DFT results

Within mBEEF, Y2Ga6As3N5 (space group Amm2) (remark: doubtful: it includes the strain energy of another functional's geometry) is found to have a formation enthalpy of -0.55 eV per atom.
In2GaTeSe2 (space group P3m1) was studied in LDA (remark: doubtful: it includes the strain energy of another functional's geometry), where its formation enthalpy equals -0.39 eV per atom.
Within r²SCAN, Ti2NbSb (space group P4/mmm) is found to have a formation enthalpy of -0.40 eV per atom.
Al2As3GaIn3Sb3 (space group P31m) was studied in GGA-PBEsol, where its formation enthalpy equals -0.16 eV per atom.
Pb4CdS5 (space group I4) was studied in r²SCAN, where its formation enthalpy equals -0.69 eV per atom.
S2SbSc4 (space group Cmcm) was studied in r²SCAN, where its formation enthalpy equals -1.62 eV per atom.
Within HSE, FeHf2V3 (space group P63/mmc) (remark: doubtful: it includes the strain energy of another functional's geometry) is found to have a formation enthalpy of 0.08 eV per atom.
Mg4YPt2 (space group P42/mnm) was studied in PET-OMAD-S (machine-learned potential), where its formation enthalpy equals -0.63 eV per atom.